DFT results

Task: estimate the r²SCAN, harmonic result for LaAgOTe (space group P4/nmm) (element: Ag).
Answer: root-mean-square displacement of Ag along one axis at 298 K by r2SCAN 0.140 Å